Simulation summary

Crystal; Case; Theory; Remark; Result
vacancy on the Ga site near the interface of Si3N4 on both polar surfaces of Al0.25Ga0.75N; 0.7 Å into the Al0.25Ga0.75N from interface 1, the metal face, (0001), of Al0.25Ga0.75N against Si3N4, at a site bonded to 4 N; HSE06; one site in one model; "net spin magnetic moment in charge state -3 0.00 μB; minimum N–N distance across the vacancy (q = -3) 3.20 Å"
AlN (aluminum nitride); defect pair of a Ga atom occupying an Al lattice site and a Ti atom occupying an Al lattice site, charge 0, spin 1/2, about C1 symmetry, nucleus: Ga with 4 N at 1.93 to 1.96 Å, part of the defect, 3.19 Å from the atom with the most spin; HSE06; the isotropic part lacks core polarization; "⁶⁹Ga principal hyperfine coupling constant (smallest in magnitude) 52.4 MHz; middle principal value of A(⁶⁹Ga) by magnitude 53.3 MHz; largest-magnitude principal value of the ⁶⁹Ga hyperfine tensor 62.0 MHz"
InGaZnO4 (IGZO); recoiling O atom, layered, Ga/Zn-ordered structure, axes b < a < c, bonded to 2 Ga and 2 Zn, 182-atom cell at 0 K, kicked along [0.54 1 0.46], 52° from pointing at a bonded neighbour, on a line that passes 1.1 Å from the In atom 4.6 Å ahead; r²SCAN molecular dynamics; -; "largest single-atom E_kin excluding the struck atom, following a recoil of 11.9 eV 0.8 eV; largest single-atom E_kin excluding the struck atom, following a recoil of 13.1 eV 1.2 eV"
an antiparallel bilayer of CdI2-type ZnBr2 on ZrS2 in AbC BaC stacking; sites lettered from the bottom, anions in capitals, strained to a common lattice; optB86b-vdW; not checked against measurements; "E_v vs. top-surface vacuum level -6.541 eV; CBM vs. vacuum (top surface) -5.348 eV"